crystal  symmetry  theory  calculated smallest direct gap from G0W0 with spin-orbit coupling [eV]  calculated difference between the direct and fundamental band gaps (G0W0+SOC) [eV]
potassium lithium telluride (K2Li4Te3)  I4/mmm  G0W0 from r²SCAN (with r²SCAN's spin-orbit coupling added)  4.15  0.00
thallium magnesium fluoride (Tl2MgF4)  I4/mmm  G0W0 from r²SCAN (with r²SCAN's spin-orbit coupling added)  5.91  0.00
LiBa2AsTe  P6_3/mmc  G0W0 from r²SCAN (with r²SCAN's spin-orbit coupling added)  2.56  0.42
SrBiO2Cl  C2/m  G0W0 from r²SCAN (with r²SCAN's spin-orbit coupling added)  5.13  0.11
cesium thallium aluminum fluoride (Cs2TlAlF6)  Fm-3m  G0W0 from r²SCAN (with r²SCAN's spin-orbit coupling added)  8.63  0.39
hexagonal K2SiF6  P6_3mc  G0W0 from r²SCAN (without spin-orbit coupling, for such light atoms)  12.76  0.00
Ra2MgTeO6  Fm-3m  G0W0 from r²SCAN (with r²SCAN's spin-orbit coupling added)  4.30  0.00
mercury aluminum fluoride (Hg3AlF6)  R-3m  G0W0 from r²SCAN (with r²SCAN's spin-orbit coupling added)  3.90  0.09
RbIO4  I4_1/a  G0W0 from r²SCAN (with r²SCAN's spin-orbit coupling added)  6.08  0.00
bismuth mercury iodide (BiHg3I3)  P31m  G0W0 from r²SCAN (with r²SCAN's spin-orbit coupling added)  2.07  0.69
TlCd(NO2)3  R3  G0W0 from r²SCAN (with r²SCAN's spin-orbit coupling added)  4.87  0.02
InGaAs2  I-42d  G0W0 from r²SCAN (with r²SCAN's spin-orbit coupling added)  0.76  0.00
sodium lanthanum osmium hydride (NaLaOsH6)  F-43m  G0W0 from r²SCAN (with r²SCAN's spin-orbit coupling added)  4.09  0.23
Li3TeI  P2_1/m  G0W0 from r²SCAN (with r²SCAN's spin-orbit coupling added)  4.52  0.01
LuOCl  Pmmn  G0W0 from r²SCAN (with r²SCAN's spin-orbit coupling added)  7.47  0.35
LiBi3O4Cl2  Amm2  G0W0 from r²SCAN (with r²SCAN's spin-orbit coupling added)  4.07  0.32
CsSrBr2Cl  Cmcm  G0W0 from r²SCAN (with r²SCAN's spin-orbit coupling added)  7.52  0.00
cesium bismuth fluoride (CsBiF6)  Fm-3m  G0W0 from r²SCAN (with r²SCAN's spin-orbit coupling added)  8.61  0.03
Lu2(CN2)3  R-3c  G0W0 from r²SCAN (with r²SCAN's spin-orbit coupling added)  6.49  0.13
LuOBr  P4/nmm  G0W0 from r²SCAN (with r²SCAN's spin-orbit coupling added)  6.49  0.11
cesium sodium lutetium iodide (Cs2NaLuI6)  Fm-3m  G0W0 from r²SCAN (with r²SCAN's spin-orbit coupling added)  5.52  0.00
BiCdO2I  Cmcm  G0W0 from r²SCAN (with r²SCAN's spin-orbit coupling added)  2.58  0.00
hexagonal Na3P  -  G0W0 from r²SCAN  1.57  0.00
lead mercury fluoride (PbHg2F4)  P4/nmm  G0W0 from r²SCAN (with r²SCAN's spin-orbit coupling added)  4.40  0.58
rubidium strontium chloride (RbSr2Cl5)  I4/mcm  G0W0 from r²SCAN (with r²SCAN's spin-orbit coupling added)  8.45  0.00
BiAu3I6  R3  G0W0 from r²SCAN (with r²SCAN's spin-orbit coupling added)  2.28  0.10
LuOF  R-3m  G0W0 from r²SCAN (with r²SCAN's spin-orbit coupling added)  7.40  0.36
thallium strontium fluoride (TlSrF3)  P4/nmm  G0W0 from r²SCAN (with r²SCAN's spin-orbit coupling added)  6.24  0.30
elpasolite Cs2NaLaCl6  -  G0W0 from r²SCAN (with r²SCAN's spin-orbit coupling added)  8.24  0.00
mercury cadmium telluride (HgCd3Te4)  P-43m  G0W0 from r²SCAN (with r²SCAN's spin-orbit coupling added)  0.99  0.00
Cs2Ca2BrCl5  P4/m  G0W0 from r²SCAN (with r²SCAN's spin-orbit coupling added)  8.38  0.18
cesium rubidium gold fluoride (CsRb2AuF4)  P-3m1  G0W0 from r²SCAN (with r²SCAN's spin-orbit coupling added)  6.93  0.54